Simulation summary

ordered LiMg₀.₅Cd₀.₅ [Fm-3m] (constrained to the Li₂MgIn lattice) was studied in HSE06 hybrid DFT, where its mean density of states in a window of roughly ±0.2 eV centred on EF equals 0.318 states/eV per atom and its average Fermi velocity equals 11.04 10⁵ m/s.
Within r2SCAN meta-GGA, ScO [P63/mmc] is found to have a mean density of states in a window of roughly ±0.2 eV centred on EF of 0.317 states/eV per atom, an isotropically averaged Drude plasma energy of 4.463 eV, a free-carrier plasma energy in the ab plane of 2.937 eV, an unscreened plasma frequency along c of 6.520 eV, a bulk resistivity × MFP, directional mean of 13.48 10⁻¹⁶ Ω m² and a product of resistivity and electron mean free path in the ab plane of 32.06 10⁻¹⁶ Ω m².